- Al5Si [Cmmm]: DFT (r2SCAN) ΔH_f 0.10 eV atom⁻¹
- CoS [P4/nmm]: DFT (LDA) calculated E_g 0.00 eV
- Si2STeSe2 [Cm]: rVV10 directional harmonic mean hole mass ⟨1/m_h*⟩⁻¹ 1.770 mₑ, ω_max(Γ) of the simulation cell 504.7 cm⁻¹, mixing energy relative to Si2SSe3 and Si2STe3 in the Cm structure 10.12 meV/atom
- zinc hexafluorostannate [Fm-3m]: DFT (LDA) (remark: doubtful) directional harmonic mean hole mass ⟨1/m_h*⟩⁻¹ 1.162 mₑ
- A15 triniobium germanide, under uniaxial strain of +1.5% in the [001] direction: DFT (r2SCAN) electronic DOS in a window of about ±0.2 eV centered on the Fermi energy 1.164 states/eV per atom, axial stress under uniaxial loading (tensile positive) 1.549 GPa
- vanadium diboride [R-3m], at the lattice parameters of CrB2: BEEF-vdW electronic DOS in a window of about ±0.2 eV centered on the Fermi energy 0.181 states/eV per atom
- trimagnesium dinitride [P6_3/mmc]: DFT (r2SCAN) cell volume per atom 12.5 A^3/atom
- ScZrN [P-6m2]: DFT (LDA) ΔH_f -1.54 eV atom⁻¹